First-principles data

Q: What does PET-OMAD-S (machine-learned potential) give for Ti3Te (space group Pm-3m)?
A: The relative energy vs. the Pm-3n polymorph is 109.9 meV/atom.

Task: estimate the PET-OMat-S (machine-learned potential) result for PdNb3 (space group Cmmm).
Answer: relative energy vs. the Pm-3n polymorph -11.88 meV/atom